transition-state theory on r2SCAN+rVV10 run on amorphous Al₂O₃ surface with an OH density of 7.2 nm⁻², reaction O-H* + MoCl5 → O-MoCl4* + HCl at a full inhibitor layer of dichlorodimethylsilane (bound by SiMe2Cl2 + H* → SiC2H6Cl* + HCl; 3.6 per nm²), less one molecule per cell,, surface cell area 1.11 nm², p = 10 Pa (remark: not checked against measurements; one patch of a glass that a learned potential made; the slab has a lower form; with estimated vibrations) finished: Arrhenius activation energy for reaction from the adsorbed state (400 °C) = 1.04 eV, log10 of the frequency factor for reaction of the adsorbed molecule in s⁻¹ at 400 °C = 11.7, common logarithm of the forward reaction rate coefficient (per second, from the adsorbed state) at 400 °C = 3.9, log10 of the reverse rate constant in s⁻¹ at 400 °C = 10.8, log10 of the reaction probability per impingement at T = 400 °C = -8.9
DFT-r2SCAN run on Zn and Ti co-doped wurtzite AlN (12.5% and 12.5% of cation sites, respectively), zero stress, single Al₃₆Zn₆Ti₆N₄₈ SQS, monodomain state (remark: not checked against measurements) finished: C11 = 354 GPa, C12 = 142 GPa, C13 = 117 GPa, C33 = 304 GPa, C44 = 103 GPa
harmonic transition-state theory on rev-vdW-DF2 run on reaction Zn(C2H5)(acac)* → Zn(acac)* + C2H5* on Ru(0001), acac: acetylacetonate (remark: this method missed its lab check on barriers) finished: log10 k_f(200 °C) in s⁻¹ = 10.0, log10 k_f(300 °C) in s⁻¹ = 10.6, log10 k_f(400 °C) in s⁻¹ = 10.9, log10 k_b (s⁻¹ per site, unit coverages) at 300 °C = 8.2, log10 of the reactive sticking probability at 300 °C = 0.0
DFT-PBEsol run on molybdenum (Mo) (Im-3m, cubic), compression ∥ [100], all other σ_ij = 0 finished: true compressive stress at 0.8% compression = 3.35 GPa, true compressive stress at 2% compression = 8.70 GPa, true compressive stress at 4% compression = 17.9 GPa, true compressive stress at 6% compression = 27.1 GPa, true compressive stress at 8% compression = 35.0 GPa, true compressive stress at 10% compression = 39.2 GPa
HSE06 on r2SCAN geometries run on amorphous 3:1:2 indium-gallium-zinc oxide, Ga atom (bonded to 4 O at 1.80 to 1.95 Å), no defects, quench #7 (remark: such values missed their lab check; a learned potential made the glass) finished: ⁷¹Ga quadrupole coupling C_Q (eQV_zz/h) = 23.4 MHz
RPBE//rev-vdW-DF2 run on reaction Al(C2H5)(Cp)* → Al(C2H5)* + (Cp)* on Al/Co-terminated CoAl(110) (remark: this method puts whole depositions too far uphill) finished: ΔE of reaction with adsorbates at infinite separation = -0.02 eV
r2SCAN + T-matrix and Boltzmann transport run on 4H-carborundum (P6₃mc, hexagonal), cadmium substitutional on silicon, 4H phase, 1×10²⁰ cm⁻³ defects on Si h sites, charge state -2, without free-carrier scattering, orientationally averaged (remark: this method missed its lab check on dopants that give free carriers; the defect's scattering is probably a little low) finished: κ_L at 200 K = 244 W/(m K), κ_L at 400 K = 124 W/(m K), κ_L at 600 K = 87.2 W/(m K)
rev-vdW-DF2 run on SiHF₂* decomposition to SiHF* + F* on the Si termination of C49-TiSi₂(021) in the a < c < b cell setting finished: Si–F distance in the transition state, breaking bond = 1.89 angstrom, abs(ν_imag) at the TS, rigid slab = 66 cm^-1, transition-state net Bader charge of the adsorbate = -0.63 e, ZPE difference between transition state and initial state = -0.04 eV
r2SCAN-D4//ωB97X-D3(BJ) run on gaseous NClBr⁻, triplet, in loosely held pieces, anion of: bromochloronitrogen finished: singlet–triplet electronic energy gap (E_S − E_T) = 0.53 eV
PBEsol on r2SCAN+rVV10 geometries run on a free-standing (001) film of 12 cation layers cut from polar orthorhombic (Pca21) ZrO2, polar axis c, with 1 × (F⁻ added on the positive face and O replaced by F on the negative face) per 27 Å² cell (remark: not checked against measurements) finished: surface energy σ (mean of both faces, relative to the crystal and free HF and H2O at 0 K) = 1.0 J m⁻², energy with respect to the bulk monoclinic (P21/c) phase and isolated HF and H₂O molecules at 0 K = 187.1 meV per cation, bulk energy difference ΔE, parent phase minus monoclinic (P21/c) phase = 52.3 meV per cation, ΔE_vac (P+ surface minus P− surface) = -0.66 eV
RPBE-D3//r2SCAN+rVV10 run on AlMe2Cl adsorbed on a free monolayer of h-BN, intact molecule, surface coverage 0.74 nm^-2 (remark: not checked against measurements; counts from the monomer, though the vapour can be largely dimers) finished: binding energy to the surface (negative if bound) = -0.49 eV
ωB97M-V without VV10//ωB97X-D3(BJ) run on gaseous HfCl4(CO), name: carbonyltetrachlorohafnium (remark: not checked against measurements) finished: mean static electronic polarizability volume α′ = 16.0 Å³
transition-state theory on r2SCAN+rVV10 run on amorphous HfO₂ surface with an OH density of 6.7 nm⁻², HfCl4 adsorbed on a full inhibitor layer of benzenethiol (bound by PhSH + OH* → C6H5S* + H2O; 4.2 per nm²), in-plane cell area 1.19 nm² (remark: not checked against measurements; one patch of a glass that a learned potential made; with estimated vibrations) finished: 150 °C rate constant for desorption as the intact molecule, as log10(k/s⁻¹) = 12.3
B3LYP-D4/C-PCM run on TS3 (aqueous Si–O cleavage by HF₂⁻, Si(OSiH₃)(OH)₂-OSiH₃ cluster model of SiO₂), 3 further explicit waters, etchant at 1 mol/L, associative path; at this point: Si-O breaks finished: Si–O distance to the leaving group = 2.207 angstrom, imaginary-mode frequency ν_i (magnitude) = 99 cm^-1
RPBE//rev-vdW-DF2 run on the reaction CHOH* → COH* + H* on Si-terminated NiSi2(111) (remark: not checked against measurements) finished: ΔE of reaction with adsorbates at infinite separation = 0.61 eV
ωB97M-V/SMD//B3LYP-D4 with no outer waters run on [Fe(C₆H₅N₃)(OH)(H₂O)₄]²⁺(aq), octahedral, sextet, ligand bound by 1 ring N, protonated at ring N; ligand, in any protonation state: benzotriazole finished: IAO partial charge of Fe = 1.89 e, intrinsic atomic orbital charge on the benzotriazole ligand = 0.18 e, IAO charge on the hydroxide ligand = -0.54 e, average intrinsic atomic orbital (IAO) charge per coordinated water molecule = 0.12 e, net atomic charge of the most positive H from IAO population analysis = 0.447 e, unpaired spin population on the Fe atom = 4.29
ωB97M-V//ωB97X-D3(BJ) run on the gas-phase ion-pair formation e⁻ + GaH(OMe) → GaH⁺ + OCH3⁻ + e⁻ (remark: not checked against measurements) finished: thermodynamic threshold energy at 0 K = 9.20 eV
LAK on r2SCAN geometries run on amorphous In-Ga-Zn oxide (In:Ga:Zn = 1:1:2), O atom (neighbours Zn at 1.92 Å (which has 4 O), Zn at 1.96 Å (3 O), In at 2.17 Å (5 O), In at 2.29 Å (6 O); 3.41 Å from the defect) at an O vacancy holding one H (charge -1; as H on metal; the missing O was bonded to 1 In, 1 Ga and 2 Zn; nearest metals Zn at 1.9 Å, Zn at 1.9 Å, In at 2.5 Å, Ga at 2.9 Å and In at 3.4 Å) (remark: such values missed their lab check; a learned potential made the glass; it may ionize in a larger cell; metals trap two of the electrons, and in HSE06 such forms are almost never as stable as charge +1; includes a lasting rearrangement of the glass) finished: ¹⁷O C_Q = 2.02 MHz, asymmetry parameter η of the electric field gradient tensor = 0.33
harmonic transition-state theory on rev-vdW-DF2 run on Al(C₂H₅)F* → Al(C₂H₅)* + F* on Al/Ni-terminated NiAl(110) (remark: this method missed its lab check on barriers) finished: log10 k_f(200 °C) in s⁻¹ = 5.2, log10 k_f(300 °C) in s⁻¹ = 6.8, log10 k_f(400 °C) in s⁻¹ = 7.8, log10 k_b (s⁻¹ per site, unit coverages) at 300 °C = 13.1
ωB97M-V/SMD//B3LYP-D4 run on aqueous oxidation of the Si-C bond of Si(OH)3-CH2SiH3 (a cluster model of SiC or SiCO) by H2SO5, 3 additional explicit water molecules, 1 M preassociated etchant, stepwise oxidation (remark: this method missed its lab check; probably too high, as this functional overestimates saddles with a long O-O bond) finished: Gibbs energy of activation at 25 °C taken as the largest increase from the reactants or any preceding minimum = 148.5 kJ/mol, log10 of the Eyring rate constant per bond (s⁻¹) at 25 °C and 1 M preassociated etchant = -13.2
DFT-r2SCAN run on O_i in a-In-Ga-O (In:Ga = 1:1), site whose q = 0 optimized structure is a peroxide, cation distances 1.92 Å (Ga) and 2.27 Å (In) for one O, 1.91 and 2.05 Å (both Ga) for the other (remark: a learned potential made the glass; not checked against measurements, and a related check on crystals missed; the RPA puts such levels lower in energy; one site in one model) finished: charge-state transition level (−2/0) under the CBM = 0.53 eV
r2SCAN+rVV10//rev-vdW-DF2 run on elementary step N₂H₄* + Cl* ⟶ NH₂NH* + HCl* on Cl-precovered Rh(111) at 6.0 Cl per nm², slab cell with a surface area of 1.01 nm² (remark: not checked against measurements; the slab's lower magnetic state isn't used) finished: ΔE of reaction with adsorbates at infinite separation = 0.97 eV
r2SCAN+rVV10//rev-vdW-DF2 run on H₂(ads) → 2 H(ads) on acac-covered Ir(111) (3.1 ligands nm⁻²), 1.61 nm² cell, acac: acetylacetonate (remark: the same calculation in rev-vdW-DF2 missed its lab check on clean surfaces' barriers; an adsorbed state may be short-lived; only a state on top of the layer, and a chemisorbed one may have been missed; it may split as it lands; the layer has a lower arrangement that the search missed; the search may have missed a lower arrangement of the layer; no saddle, as the path falls straight to the products; the top lies below the separated reactants or products) finished: peak energy of the proposed reaction pathway with respect to the adsorbed reactant = -0.28 eV
RPBE + defect scattering theory run on AuAl (P21/m), Au vacancy, the 2e Au site whose nearest neighbor is Al at 2.59 Å, cell with β = 92° (remark: not checked against measurements) finished: orientationally averaged specific residual resistivity (dilute limit) = 7.22 μΩ cm per at.%
LAK + Boltzmann transport with a constant mean free path run on Li₂BaMg₂Ge₂ (R-3m, rhombohedral), r2SCAN-optimized geometry (remark: not checked against measurements; its Fermi surface is small, so slight doping could change this greatly) finished: transverse Lorentz-force magnetoresistance Δρ/ρ (mean over three axes, B × MFP = 100 T nm) = 6.8 %, transverse Lorentz-force magnetoresistance Δρ/ρ (mean over three axes, B × MFP = 1000 T nm) = 280 %, longitudinal orbital magnetoresistance Δρ/ρ at Bℓ = 100 T nm, averaged over three axes = 2.4 %, longitudinal orbital magnetoresistance Δρ/ρ at Bℓ = 1000 T nm, averaged over three axes = 32 %
HISS + transition-state theory with r2SCAN prefactors run on O-vacancy defect in amorphous InGaZnO₄, independent structural model 2 with 168 atoms (remark: a learned potential made the glass; not checked against measurements) finished: log D (base 10, D in cm²/s) at 100 °C with E_F pinned at the CBM and trapping in the 0 charge state = -21.3, log D (base 10, D in cm²/s) at 200 °C with E_F pinned at the CBM and trapping in the 0 charge state = -17.0, log D (base 10, D in cm²/s) at 300 °C with E_F pinned at the CBM and trapping in the 0 charge state = -14.3, log D (base 10, D in cm²/s) at 400 °C with E_F pinned at the CBM and trapping in the 0 charge state = -12.5
DFT (LDA) run on polar o-ZrO₂ with 12.5% of the cations replaced by La and 3.12% of the O sites left vacant as compensation, σ = 0, single SQS configuration, Zr₂₈La₄O₆₂ (remark: not checked against measurements; the polar phase is strongly distorted) finished: VRH bulk modulus = 209 GPa, shear modulus G (VRH) = 82 GPa
CCSD(T)//ωB97X-D3(BJ) run on e + NiOCl → O + NiCl+ + 2e (dissociative ionization, gas phase) (remark: not checked against measurements; a large triples correction) finished: thermodynamic threshold energy at 0 K = 13.00 eV
transition-state theory with Eckart tunneling on ωB97M-V//ωB97X-D3(BJ) run on gas-phase reaction SiCl(CH3)3 + Si(CH3)(OSiH3)3 → Si(CH3)4 + SiCl(OSiH3)3, second reactant: a molecular model of a methyl; surface modeled: a low-k organosilicate (remark: not checked against measurements; another of the model's groups binds in the highest saddle, which may lie too low) finished: log10 of the ratio of reaction rate to collision rate at 100 °C in the high-pressure limit = -37.9, log10 of the ratio of reaction rate to collision rate at 200 °C in the high-pressure limit = -31.3, log10 of the ratio of reaction rate to collision rate at 300 °C in the high-pressure limit = -27.0, log10 of the ratio of reaction rate to collision rate at 400 °C in the high-pressure limit = -23.9
LAK run on antifluorite dirhodium phosphide, r2SCAN-optimized geometry finished: ⟨v_F⟩ = 9.17 ×10⁵ m/s
DFT-PBEsol run on a-Ir₈₀O₂₀, quenched from the melt (remark: its elements have begun to separate, so it may depend on the cell's size; a learned potential made the glass) finished: density = 18.5 g/cc
DFT-r2SCAN run on F occupying the oxygen site in amorphous 2:2:1 In-Ga-Zn oxide, for E_F at the conduction band minimum and ½F₂ and ½O₂ reservoirs, at the oxygen site formerly bound to indium at 2.04, 2.06 and 2.07 Å (remark: a learned potential made the glass; not checked against measurements; one site in one model; in a larger cell the conduction band may take its electrons) finished: E_form, charge state -1 = 0.68 eV